Calculated properties

Compound & Space group & Method & Result & lab value \\
\hline
ScCrC2 & Pmmn & PBEsol & shear modulus 132 GPa; elastic modulus (E) 330 GPa & - \\
mercury cadmium chloride (Hg$_2$CdCl$_4$) & C2/m, No. 12 & DD-RSH-CAM with spin-orbit coupling & calculated lowest direct band-to-band transition energy minus band gap in DD-RSH-CAM 0.28 eV & - \\
Y-Au-Sn compound YAuSn & P6$_3$mc, No. 186 & phonons alone in PBEsol, at 300 K & 300 K mean free path of conduction electrons 28.2 nm & - \\
AlAsO4 & I-4 & r²SCAN & formation enthalpy -2.14 eV/atom & AlAsO4 (P3121): formation enthalpy -1431.1 kJ/mol (298.15 K) \\